Computed values

With HSE06, we obtain for HfGe in F4̄3m, #216 (remark: doubtful: the step to a band edge, which was taken from another method's bands, may not hold here) a theoretical minimum direct band gap of 0.720 eV.
With rSCAN, we obtain for ordered Sn₀.₁₂₅Si₀.₈₇₅ in Cm, #8 a theoretical minimum direct band gap of 0.558 eV.